{"formula": "triclinic Y16AuGa15O48", "sg": "P-1", "xc": "r2SCANh", "formation energy from the elements [eV per atom]": -2.94}
{"formula": "K2TaNbO6", "sg": "P-1", "xc": "r2SCAN", "formation energy from the elements [eV per atom]": -2.80}
{"formula": "KThPt4", "sg": "R32", "xc": "r2SCAN", "formation energy from the elements [eV per atom]": -0.82}
{"formula": "B4AsP3", "sg": "Pmn21", "xc": "r2SCAN+rVV10", "formation energy from the elements [eV per atom]": -0.38}